{"formula": "Na3Cr3USe8 (sodium chromium uranium selenide)", "sg": "#166", "xc": "r2SCAN", "average atomic basin volume of sodium from Bader analysis [Å^3]": 9.7, "average atomic basin volume of chromium from Bader analysis [Å^3]": 11.1, "average atomic basin volume of uranium from Bader analysis [Å^3]": 19.8, "average atomic basin volume of selenium from Bader analysis [Å^3]": 32.7}
{"formula": "Mg2Rh5B2Sb", "sg": "P4/mbm", "xc": "r2SCAN", "average atomic basin volume of magnesium from Bader analysis [Å^3]": 5.5, "average atomic basin volume of rhodium from Bader analysis [Å^3]": 18.4, "average atomic basin volume of boron from Bader analysis [Å^3]": 7.7, "average atomic basin volume of antimony from Bader analysis [Å^3]": 16.8}
{"formula": "RbPdF4 (rubidium palladium fluoride)", "sg": "#15", "xc": "r2SCAN", "average atomic basin volume of rubidium from Bader analysis [Å^3]": 25.7, "average atomic basin volume of palladium from Bader analysis [Å^3]": 12.4, "average atomic basin volume of fluorine from Bader analysis [Å^3]": 14.4}
{"formula": "Ca4 Ge1 P4", "sg": "#137", "xc": "r2SCAN", "average atomic basin volume of calcium from Bader analysis [Å^3]": 14.3, "average atomic basin volume of germanium from Bader analysis [Å^3]": 14.9, "average atomic basin volume of phosphorus from Bader analysis [Å^3]": 35.2}
{"formula": "BaLa2Co3O9 (barium lanthanum cobalt oxide)", "sg": "#2", "xc": "r²SCAN+U", "average atomic basin volume of barium from Bader analysis [Å^3]": 19.9, "average atomic basin volume of lanthanum from Bader analysis [Å^3]": 17.4, "average atomic basin volume of cobalt from Bader analysis [Å^3]": 7.3, "average atomic basin volume of oxygen from Bader analysis [Å^3]": 11.5}
{"formula": "Mg-Ti-Rh compound Mg5TiRh6", "sg": "#65", "xc": "r2SCAN", "average atomic basin volume of magnesium from Bader analysis [Å^3]": 5.1, "average atomic basin volume of titanium from Bader analysis [Å^3]": 9.3, "average atomic basin volume of rhodium from Bader analysis [Å^3]": 23.5}
{"formula": "Rb2MoBr6", "sg": "Fm-3m", "xc": "r²SCAN+U+rVV10", "average atomic basin volume of rubidium from Bader analysis [Å^3]": 28.3, "average atomic basin volume of molybdenum from Bader analysis [Å^3]": 13.6, "average atomic basin volume of bromine from Bader analysis [Å^3]": 35.9}
{"formula": "cesium octafluororhenate(VII)", "sg": "#129", "xc": "r2SCAN", "average atomic basin volume of cesium from Bader analysis [Å^3]": 34.7, "average atomic basin volume of rhenium from Bader analysis [Å^3]": 7.5, "average atomic basin volume of fluorine from Bader analysis [Å^3]": 14.4}
{"formula": "C1 P2 Sc6 Se3", "sg": "#12", "xc": "r2SCAN", "average atomic basin volume of scandium from Bader analysis [Å^3]": 10.7, "average atomic basin volume of carbon from Bader analysis [Å^3]": 20.1, "average atomic basin volume of phosphorus from Bader analysis [Å^3]": 26.8, "average atomic basin volume of selenium from Bader analysis [Å^3]": 28.4}
{"formula": "tI32-BaGe3", "xc": "r2SCAN", "average atomic basin volume of barium from Bader analysis [Å^3]": 27.2, "average atomic basin volume of germanium from Bader analysis [Å^3]": 23.8}
{"formula": "Ca-Cu compound Ca2Cu3", "sg": "#71", "xc": "r2SCAN", "average atomic basin volume of calcium from Bader analysis [Å^3]": 15.2, "average atomic basin volume of copper from Bader analysis [Å^3]": 22.9}
{"formula": "Mg-Pd-Al compound Mg5Pd4Al", "sg": "#123", "xc": "r2SCAN", "average atomic basin volume of magnesium from Bader analysis [Å^3]": 5.6, "average atomic basin volume of palladium from Bader analysis [Å^3]": 26.7, "average atomic basin volume of aluminum from Bader analysis [Å^3]": 27.6}
{"formula": "Sc-Rh-Ir compound Sc2RhIr", "sg": "#123", "xc": "r2SCAN", "average atomic basin volume of scandium from Bader analysis [Å^3]": 9.7, "average atomic basin volume of rhodium from Bader analysis [Å^3]": 22.0, "average atomic basin volume of iridium from Bader analysis [Å^3]": 24.8}
{"formula": "As1 La4 Se2 Sn1", "sg": "#10", "xc": "r²SCAN+rVV10", "average atomic basin volume of lanthanum from Bader analysis [Å^3]": 23.9, "average atomic basin volume of tin from Bader analysis [Å^3]": 41.7, "average atomic basin volume of arsenic from Bader analysis [Å^3]": 36.4, "average atomic basin volume of selenium from Bader analysis [Å^3]": 34.9}
{"formula": "NiAg2Zn5", "sg": "I4/mmm", "xc": "r2SCAN", "average atomic basin volume of nickel from Bader analysis [Å^3]": 13.4, "average atomic basin volume of silver from Bader analysis [Å^3]": 17.2, "average atomic basin volume of zinc from Bader analysis [Å^3]": 13.0}
{"formula": "B4 O9 Sn3", "sg": "#14", "xc": "r2SCAN", "average atomic basin volume of tin from Bader analysis [Å^3]": 27.2, "average atomic basin volume of boron from Bader analysis [Å^3]": 1.3, "average atomic basin volume of oxygen from Bader analysis [Å^3]": 13.8}
{"formula": "Mo2CoPt", "sg": "Pmmm", "xc": "r2SCAN", "average atomic basin volume of molybdenum from Bader analysis [Å^3]": 13.6, "average atomic basin volume of cobalt from Bader analysis [Å^3]": 11.8, "average atomic basin volume of platinum from Bader analysis [Å^3]": 18.0}
{"formula": "NaNbS2 (sodium niobium sulfide)", "sg": "#194", "xc": "r2SCAN", "average atomic basin volume of sodium from Bader analysis [Å^3]": 8.7, "average atomic basin volume of niobium from Bader analysis [Å^3]": 13.8, "average atomic basin volume of sulfur from Bader analysis [Å^3]": 24.5}
{"formula": "Y-Co-Ni compound YCoNi", "sg": "#187", "xc": "r2SCAN", "average atomic basin volume of yttrium from Bader analysis [Å^3]": 15.1, "average atomic basin volume of cobalt from Bader analysis [Å^3]": 18.2, "average atomic basin volume of nickel from Bader analysis [Å^3]": 18.2}
{"formula": "CuNiSe4 (copper nickel selenide)", "sg": "#12", "xc": "r2SCAN", "average atomic basin volume of copper from Bader analysis [Å^3]": 11.9, "average atomic basin volume of nickel from Bader analysis [Å^3]": 10.6, "average atomic basin volume of selenium from Bader analysis [Å^3]": 22.1}
{"formula": "CaCdSnCl6 (calcium cadmium tin chloride)", "sg": "#163", "xc": "r²SCAN+rVV10", "average atomic basin volume of calcium from Bader analysis [Å^3]": 13.1, "average atomic basin volume of cadmium from Bader analysis [Å^3]": 15.8, "average atomic basin volume of tin from Bader analysis [Å^3]": 22.5, "average atomic basin volume of chlorine from Bader analysis [Å^3]": 32.1}
{"formula": "La4Ir2Sn", "sg": "Cmcm", "xc": "r2SCAN", "average atomic basin volume of lanthanum from Bader analysis [Å^3]": 25.4, "average atomic basin volume of iridium from Bader analysis [Å^3]": 33.7, "average atomic basin volume of tin from Bader analysis [Å^3]": 44.8}
{"formula": "YNi5Ge3 (yttrium nickel germanide)", "sg": "#62", "xc": "r2SCAN", "average atomic basin volume of yttrium from Bader analysis [Å^3]": 14.3, "average atomic basin volume of nickel from Bader analysis [Å^3]": 12.6, "average atomic basin volume of germanium from Bader analysis [Å^3]": 15.3}
{"formula": "MnFeBr4 (manganese iron bromide)", "sg": "#12", "xc": "r²SCAN+U+rVV10", "average atomic basin volume of manganese from Bader analysis [Å^3]": 12.0, "average atomic basin volume of iron from Bader analysis [Å^3]": 11.9, "average atomic basin volume of bromine from Bader analysis [Å^3]": 33.3}
{"formula": "cubic CsPbCl3", "sg": "Pm-3m", "xc": "r²SCAN+rVV10", "average atomic basin volume of cesium from Bader analysis [Å^3]": 43.7, "average atomic basin volume of lead from Bader analysis [Å^3]": 22.7, "average atomic basin volume of chlorine from Bader analysis [Å^3]": 36.5}
{"formula": "Ca-Cu-Ag compound CaCu9Ag2", "sg": "#166", "xc": "r2SCAN", "average atomic basin volume of calcium from Bader analysis [Å^3]": 12.6, "average atomic basin volume of copper from Bader analysis [Å^3]": 13.3, "average atomic basin volume of silver from Bader analysis [Å^3]": 17.8}
{"formula": "RbCuZrTe3 (rubidium copper zirconium telluride)", "sg": "#11", "xc": "r²SCAN+rVV10", "average atomic basin volume of rubidium from Bader analysis [Å^3]": 29.0, "average atomic basin volume of copper from Bader analysis [Å^3]": 15.6, "average atomic basin volume of zirconium from Bader analysis [Å^3]": 14.9, "average atomic basin volume of tellurium from Bader analysis [Å^3]": 42.4}
{"formula": "Ti3RuSe6 (titanium ruthenium selenide)", "sg": "#148", "xc": "r2SCAN", "average atomic basin volume of titanium from Bader analysis [Å^3]": 9.8, "average atomic basin volume of ruthenium from Bader analysis [Å^3]": 15.4, "average atomic basin volume of selenium from Bader analysis [Å^3]": 25.3}
{"formula": "monoclinic HoP5O14", "sg": "#15", "xc": "r2SCAN", "average atomic basin volume of holmium from Bader analysis [Å^3]": 12.5, "average atomic basin volume of phosphorus from Bader analysis [Å^3]": 2.9, "average atomic basin volume of oxygen from Bader analysis [Å^3]": 16.1}
{"formula": "Fr2Na2IrO4 (francium sodium iridium oxide)", "sg": "#12", "xc": "r2SCAN", "average atomic basin volume of francium from Bader analysis [Å^3]": 35.2, "average atomic basin volume of sodium from Bader analysis [Å^3]": 8.5, "average atomic basin volume of iridium from Bader analysis [Å^3]": 19.9, "average atomic basin volume of oxygen from Bader analysis [Å^3]": 16.0}
{"formula": "Ge1 P3 Te4 Y8", "sg": "#166", "xc": "r²SCAN+rVV10", "average atomic basin volume of yttrium from Bader analysis [Å^3]": 16.1, "average atomic basin volume of germanium from Bader analysis [Å^3]": 34.3, "average atomic basin volume of phosphorus from Bader analysis [Å^3]": 32.0, "average atomic basin volume of tellurium from Bader analysis [Å^3]": 39.5}
{"formula": "C14H15BrN2O4", "sg": "#4", "xc": "r²SCAN+rVV10", "average atomic basin volume of carbon from Bader analysis [Å^3]": 8.9, "average atomic basin volume of hydrogen from Bader analysis [Å^3]": 6.2, "average atomic basin volume of oxygen from Bader analysis [Å^3]": 16.2, "average atomic basin volume of nitrogen from Bader analysis [Å^3]": 16.8, "average atomic basin volume of bromine from Bader analysis [Å^3]": 37.1}